Task: estimate the rev-vdW-DF2 result for the band of the O-H stretch of hydrogen-bonded OH bonded to Si (the higher in wavenumber of 2 such; one mode per cell) at the reacting site after the step O-SiH3* + H2O → O-SiH2(OH)* + H2 (earlier: SiH3(NiPr2) binds at O-H and loses NiPr2 as HNiPr2) on SiO$_2$(101) (α-cristobalite, 4.9 single silanols/nm²) (cell area 1.6 nm²) (remark: such values missed their lab check in r2SCAN+rVV10; the product may have lower forms).
Answer: harmonic wavenumber 3478 cm-1

Q: What does r²SCAN+rVV10 give for the band of the scissor of OH2 bonded to Hf (3 modes per cell) on OH-covered monoclinic HfO$_2$(-111) (2.3 terminal OH nm⁻², 2.3 bridging OH nm⁻², 2.3 H$_2$O nm⁻²) (cell area 1.3 nm²) (remark: not checked against measurements)?
A: The infrared intensity (per cell, field normal to the surface) is 14 km/mol.

Q: What does rev-vdW-DF2 give for CH$_3$CH(CH$_2$)CH$_3$ adsorbed on Al/Rh-terminated RhAl(110) (surface cell area 1.01 nm²) (remark: not checked against measurements; lies above a mixture of thinner and denser layers in rev-vdW-DF2)?
A: The mean formation energy per adsorbate (2.0 per nm², against CH4(g) and H2(g)) is 2.28 eV.

Q: What does r²SCAN+rVV10//rev-vdW-DF2 give for the reaction Al(N(CH3)3)* → Al* + N(CH3)3* on Rh(111) precovered with 11.9 AlF per nm² (surface cell area 1.01 nm²) (remark: the same calculation in rev-vdW-DF2 missed its lab check on clean surfaces' barriers; the layer rearranges into a higher form than its reference, and a lower one may exist; the search may have missed a lower arrangement of the layer; only an estimate, as no saddle converged; the slab's lower magnetic state isn't used)?
A: The activation barrier from the adsorbed reactant is 0.42 eV and the reverse activation barrier from the separately adsorbed products is 0.26 eV.

Q: What does r²SCAN give for a Zn atom (neighbours O at 1.97, 2.00, 2.10 and 2.18 Å; H at 1.70 Å; nearest metal In at 3.16 Å; 1.7 Å from the defect) at interstitial H (charge 0; as H on metal; nearest metals Zn at 1.7 Å, Zn at 2.0 Å, In at 2.9 Å, In at 3.0 Å and In at 3.2 Å) in amorphous indium gallium zinc oxide with an atomic ratio of In:Ga:Zn = 3:1:1 (remark: a learned potential made the glass; the structure isn't a minimum in HSE06; this form is never the stable one in HSE06)?
A: The net s spin on the atom (in its PAW sphere) is 0.005 electrons, the net p spin on the atom (in its PAW sphere) is 0.021 electrons and the net d spin on the atom (in its PAW sphere) is 0.062 electrons.

Task: estimate the rev-vdW-DF2 result for a single Ni-for-Mo substitution 1.1 Å under the terminating Si plane of tetragonal MoSi$_2$(112) (remark: metastable, as a structure with a displaced host atom lies lower).
Answer: height of Ni above the clean surface's top atoms -1.42 Å, displacement of Ni from the lattice site 0.28 Å, distance from Ni to the nearest Si 2.37 Å, Bader charge of Ni -0.34 e and largest displacement of a host atom 0.33 Å

Q: What does ωB97M-V//ωB97X-D3(BJ) give for dissociative electron capture by gaseous NFCl to give NF + Cl⁻ (remark: not checked against measurements)?
A: The thermochemical threshold energy at 0 K is -1.53 eV.

Task: estimate the r²SCAN + spin-orbit coupling + a Boltzmann size-effect model result for B2 IrAl (Pm-3m) (no grain boundaries, completely diffuse surface scattering, orientation average) (remark: not checked against measurements; its bulk resistivity comes from a calculation that missed its lab check).
Answer: square-wire resistivity at 295 K (5 nm wide) 57.4 μΩ cm, square-wire resistivity at 295 K (10 nm wide) 32.8 μΩ cm, square-wire resistivity at 295 K (20 nm wide) 19.8 μΩ cm and square-wire resistivity at 295 K (50 nm wide) 11.2 μΩ cm

Q: What does PBE0-D4//rev-vdW-DF2 give for solid Ru(C5Me5)(C10H11) (C10H11 has SMILES [CH2-]C(C)=Cc1ccccc1) (molecular crystal, space group P21/c, 4 formula units per primitive cell) (remark: the same calculation in rev-vdW-DF2 missed its lab check on differences between like compounds)?
A: The static sublimation energy (no vibrations) is 102.1 kJ/mol, the sublimation enthalpy at 298 K (estimated as the static energy minus 2RT) is 97.2 kJ/mol and the D4 dispersion part of the static sublimation energy is 120.5 kJ/mol.

Q: What does PBEsol ΔSCF on r²SCAN+rVV10 geometries give for an O atom (in C4O4W; bonded to C; one of 2 alike) of the adsorbed product of the step W(CO)5* → W(CO)4* + CO* (earlier: W(CO)6 dissociates at its bond to CO) on bare Ru(0001) (coverage 0.99 per nm²) (remark: its lab check passed, but had no case like this; the product may have lower forms; a charge-transfer final state, so the main line may lie higher)?
A: The core-level O 1s binding energy (from the Fermi level, calibrated to one measured line) is 532.20 eV.

Q: What does r²SCAN+rVV10 give for the etch step (*N)2(*NH)SiF + HCl(g) → (*N)(*NH)SiClF + *NH (HCl breaking the Si-N back bond (to *N)) on β-Si3N4(0001) with 6.0 OH and 6.0 NH per nm² (1.50 nm² cell) (remark: the surface is metastable, as it has a lower form)?
A: The change in the cell's outward dipole (with the products adsorbed, from the surface before the step) is -0.04 e Å.

Task: estimate the HSE result for a Fe–In defect pair (Fe$_\text{i}$–In$_\text{Si}$) in Si (charge +1, spin 2, about Cs symmetry, nucleus: Si with 4 Si at 2.35 to 2.40 Å and 1 Fe at 2.74 Å, 2.74 Å from the atom with the most spin, mean of 2 alike) (remark: the isotropic part lacks core polarization).
Answer: isotropic ²⁹Si hyperfine coupling a -4.75 MHz and axial ²⁹Si hyperfine coupling b (A∥ = a + 2b) -0.81 MHz

Task: estimate the r²SCAN-D4/SMD//B3LYP-D4 result for the aqueous cleavage of the Si-O bond of Si(OSiH3)(OH)2-OSiH3 (a cluster model of SiO2) by water (helped by acetic acid) (with 3 extra explicit water molecules and 1 M etchant, via an associative route) (remark: this method missed its lab check).
Answer: Gibbs energy of the reactant complex relative to the separated reactants (25 °C) 8.4 kJ/mol, Gibbs energy of the first transition state relative to the separated reactants (Si-O forms, 25 °C) 59.1 kJ/mol, Gibbs energy of the first intermediate relative to the separated reactants (adduct, 25 °C) 47.1 kJ/mol, Gibbs energy of the second intermediate relative to the separated reactants (adduct, 25 °C) 65.2 kJ/mol, Gibbs energy of the third intermediate relative to the separated reactants (adduct, 25 °C) 69.3 kJ/mol and Gibbs energy of the product complex relative to the separated reactants (25 °C) 25.5 kJ/mol

Task: estimate the rev-vdW-DF2 result for the reaction Ti(N(CH3)2)Cp(NH)* → TiCp(NH)* + N(CH3)2* on N/Ti-terminated TiN(100) (remark: this method missed its lab check).
Answer: activation barrier from the adsorbed reactant 1.79 eV

Task: estimate the HSE result for Si on Ga's site next to interstitial F in InGaZnO4 (P2/m) (Ga and Zn ordered in rows, charge +1, spin 1/2, about C1 symmetry, nucleus: Zn with 5 O at 1.95 to 2.17 Å, 2.0 Å from the atom with the most spin) (remark: a lower, rearranged state exists; the isotropic part lacks core polarization).
Answer: isotropic ⁶⁷Zn hyperfine coupling a -23.8 MHz and axial ⁶⁷Zn hyperfine coupling b (A∥ = a + 2b) 0.88 MHz

Task: estimate the transition-state theory on optB88-vdW//r²SCAN+rVV10 (no better than guessing on published processes) result for the initial uptake of WOCl4 with no inhibitor on clean W(110) vs. amorphous Al$_2$O$_3$ with 7.2 OH/nm² (10 Pa precursor partial pressure) (remark: r2SCAN+rVV10 missed its lab check on sticking probabilities; first steps on ideal surfaces, not a film's selectivity; one patch of a glass that a learned potential made; the slab has a lower form; this approach missed its lab check on selectivity; uptake on Al2O3 may be too high; uptake on W(110) may be too high).
Answer: log10 of the uptake rate on W(110) over that on Al2O3 (250 °C) 0.0, log10 of the uptake rate on W(110) over that on Al2O3 (400 °C) 0.0 and log10 of the uptake rate on W(110) over that on Al2O3 (550 °C) 0.0

Q: What does HSE06 ΔSCF on r²SCAN+rVV10 geometries give for a C atom (in C2H6Al; bonded to 3 H and Al; one of 2 alike) of reacted AlMe3 (split into C2H6Al (on O) and CH3 (on Al)) on am-Al$_2$O$_3$ with a surface OH concentration of 7.2 per nm² (coverage = 0.90/nm2) (remark: not checked against measurements; one small patch, and a learned potential made the glass; the surface is metastable, as it has a lower form; other products may be lower)?
A: The core-level C 1s binding-energy shift (relative to C bonded to 3 H and Al in gaseous AlMe3) is -1.41 eV.

Q: What does r²SCAN+rVV10 give for CF adsorbed on the clean NiSi(010) surface, indexed in the Pnma setting with b shortest (not dissociated, surface concentration 0.89E14 cm-2) (remark: the thin slab distorts; the surface is metastable, as it has a lower form; a bond of the surface opens)?
A: The shortest bond from adsorbate C to surface Ni is 2.08 Å, the shortest bond from adsorbate C to surface Si is 1.87 Å and the largest change in C-F bond length on adsorption is 0.095 Å.

Q: What does ωB97M-V//ωB97X-D3(BJ) give for MoOCl$_4$ + AlH(CH$_3$)$_2$ → MoH(O)Cl$_3$ + Al(CH$_3$)$_2$Cl (gas-phase ligand exchange) (remark: not checked against measurements; a lower saddle may exist)?
A: The transition-state enthalpy at 298 K (relative to the separated reactants, singlet path, step 2 of 2) is -109.9 kJ/mol.

Q: What does rev-vdW-DF2 give for N(CH$_3$)$_2$(ads) → CH$_3$NCH$_2$(ads) + H(ads) on Si-terminated NiSi$_2$(111) (remark: not checked against measurements)?
A: The reaction energy (each species adsorbed separately) is 0.59 eV.

Q: What does DFT-LDA give for m-phase Hf$_{0.5}$Zr$_{0.5}$O$_2$ (P21/c) with a titanium content of 18.8% of all cations (0 GPa, Hf$_{13}$Zr$_{13}$Ti$_6$O$_{64}$ quasirandom supercell, single configuration) (remark: not checked against measurements)?
A: The shortest edge of the pseudocubic cell is 5.009 Å, the middle edge of the pseudocubic cell is 5.106 Å and the longest edge of the pseudocubic cell is 5.192 Å.

Task: estimate the transition-state theory on r²SCAN+rVV10 result for a single Au adatom on Au(111) at −1.5% biaxial strain (remark: not checked against measurements).
Answer: rate per path of hopping in the easiest direction (25 °C) 2.3e+10 s⁻¹ and rate per path of hopping in the easiest direction (100 °C) 5.1e+10 s⁻¹

Task: estimate the HSE06 ΔSCF on r²SCAN+rVV10 geometries result for a Hf atom (in Cl3Hf; bonded to 3 Cl, and to 2 O of the surface) of the adsorbed product of the step O-H* + HfCl4 → O-HfCl3* + HCl on In$_2$O$_3$(111) (bixbyite, hydroxylated, bridging OH: 3.4 nm⁻²) (coverage = 0.56/nm2) (remark: not checked against measurements; the product may have lower forms; less sure for a transition metal in a compound).
Answer: core-level Hf 4f7/2 binding-energy shift (relative to Hf bonded to 4 Cl in gaseous HfCl4) -3.04 eV

Q: What does LAK + Boltzmann transport with a constant mean free path give for orthorhombic YOsB$_4$ (Pbam) (crystal structure from r2SCAN, cell edges c, a, b in order of increasing length) (remark: the same calculation in r2SCAN missed its lab check)?
A: The ordinary weak-field Hall coefficient at 295 K (negative if electron-like) (field along a) is -8.46 ×10⁻¹⁰ m³/C, the ordinary weak-field Hall coefficient at 295 K (negative if electron-like) (field along b) is -9.57 ×10⁻¹⁰ m³/C, the ordinary weak-field Hall coefficient at 295 K (negative if electron-like) (field along c) is -8.72 ×10⁻¹⁰ m³/C and the ordinary weak-field Hall coefficient at 295 K (negative if electron-like) (averaged over directions) is -8.92 ×10⁻¹⁰ m³/C.